SnPd4Sr2Sb3 in P-4m2, neutral O interstitial, vs. pure elements, 30 atoms/cell by GGA-PBEsol => E_form -2.0 eV
YPt2Zn in P4/mmm, neutral Pt-on-Zn antisite, 32-atom cell, from the pure elements by GGA-PBEsol => E_form 0.2 eV
TiZn2O4 in Fd-3m, neutral vacancy on the Ti sublattice, vs. pure elements, 28 atoms/cell by HSE (remark: doubtful: it includes the strain energy of another functional's geometry) => E_form 15.7 eV
PdCu4 in C2/m, neutral B interstitial, 30-atom cell, Pd-rich by rev-vdW-DF2 (remark: doubtful: it includes the strain energy of another functional's geometry) => E_form 1.7 eV